Calculated properties

Within r2SCAN meta-GGA, CrAl2 (#62) (spins ferromagnetic) is found to have a density of states within about 0.4 eV of the Fermi level of 0.459 states/eV per atom, a spin polarisation near the Fermi level of -16.19 % and a largest spin moment on one atom of 2.122 μB.
Within r2SCAN+rVV10, SnGeO3 (#148) is found to have a lattice constant a of 4.932 Å, a lattice constant c of 20.72 Å, a density of 5.462 g/cm³, a mean distance to the nearest neighbour of 1.939 Å, a shortest distance from O to its first shell of neighbours of 1.889 Å and a longest distance from O to its first shell of neighbours of 1.889 Å.